Computed values

Crystal	Symmetry	System	Functional	Remark	Net magnetic moment [μB/atom]
V3Cr3Au2	R32, No. 155	1 + 1 superlattice	WC	-	0.1
CaMnSbH	P4/nmm	-	r²SCAN	not the ground state	0.9
AmOCl	P4/nmm	-	r²SCAN	-	2.0
Fe6ScAlN	P4mm, No. 99	1 + 1 superlattice	HSE06	-	1.3
Pu2Ir3Rh3B4	P6/mmm, No. 191	1 + 1 superlattice	LDA	doubtful: differences from other cells or methods may come from unequal k-meshes, smearings or other settings	0.9
Co3Ni3Cu2	Pmn2_1, No. 31	2 + 2 superlattice	r²SCAN	-	0.9